First-principles data

G0W0@ωB97X-D3(BJ)//ωB97X-D3(BJ) predicts that gaseous Y(SiH3)Cl2 (name: dichloro(silyl)yttrium) (remark: not checked against measurements) has a negative of the energy of occupied level 7 relative to vacuum, counted from the highest, degenerate levels grouped of 13.0 eV, a negative of the energy of occupied level 8 relative to vacuum, counted from the highest, degenerate levels grouped of 17.1 eV, a negative of the energy of occupied level 9 relative to vacuum, counted from the highest, degenerate levels grouped of 24.2 eV and a negative of the energy of occupied level 10 relative to vacuum, counted from the highest, degenerate levels grouped of 34.2 eV.

DFT-LDA predicts that the Sr₄Hf₃O₁₀ member of the Ruddlesden-Popper homologous series (single-domain (001) film, 0% epitaxial strain, P21/c phase, parent Ruddlesden-Popper axes a ≤ b, T = 0 K, fixed strain) (remark: not checked against measurements; the Ruddlesden-Popper cell can't hold tilts that may lower it) has an out-of-plane εr between E = −1 and +1 MV/cm of 19.2, a P_ind normal to the film (E = 1 MV/cm) of 1.61 μC/cm2 and a stored energy density at an out-of-plane field of 1 MV/cm of 0.81 J/cm³.

DFT (r2SCAN) predicts that a Ga atom (bonded to 4 O; 3.54 Å from the defect) at an O vacancy holding one H (charge -1; as H on metal; the missing O was bonded to 4 Zn; nearest metals Zn at 1.6 Å, Zn at 1.8 Å, Zn at 1.8 Å, Zn at 2.3 Å and Zn at 3.1 Å) in amorphous In-Ga-Zn-O (In:Ga:Zn = 1:3:6) (remark: such values missed their lab check; a learned potential made the glass; metals trap two of the electrons, and in HSE06 such forms are almost never as stable as charge +1) has a C_Q(⁷¹Ga) of -7.4 MHz and an asymmetry parameter η of the electric field gradient tensor of 0.24.

LAK on r2SCAN geometries gives a Zn atom (bonded to 4 O; 3.30 Å from the defect) at an O vacancy holding two H (charge 0; as two H on metals; the missing O was bonded to 1 Ga and 2 Zn; nearest metals Ga at 1.9 Å, Zn at 1.9 Å, Zn at 2.1 Å, Zn at 3.1 Å and Ga at 3.3 Å) in amorphous In-Ga-Zn-O (In:Ga:Zn = 1:1:2) (remark: such values missed their lab check; a learned potential made the glass; the sign means little, as η is near 1) a ⁶⁷Zn quadrupolar coupling constant C_Q of 12.2 MHz.